Simulation summary

carbon (C) in Immm, no. 71
functional: r2SCAN+rVV10
electron effective mass m*: 1.00 m0
measured: C (diamond, Fd-3m): electron mass 0.386 m_e (single crystal, conductivity, time-resolved cyclotron resonance)

LiNiAsO4 in Pnma
functional: r2SCAN+U
electron effective mass m*: 0.48 m0

Fe2H2Br7 in P1
functional: r2SCAN+U+rVV10
electron effective mass m*: 31.00 m0

CaHfO3 in P4mm
functional: r2SCAN
electron effective mass m*: 0.63 m0

Na4OsN3 in Cc
functional: r2SCAN
electron effective mass m*: 12.00 m0

Rb3Bi2Br3Cl6 in P321, no. 150
functional: r2SCAN+rVV10
electron effective mass m*: 0.81 m0

YBiOSe2 in P4/nmm, no. 129
functional: r2SCAN+rVV10
electron effective mass m*: 0.20 m0

Na2PuO2Cl4 in C2/m, no. 12
functional: r2SCAN
electron effective mass m*: 10.00 m0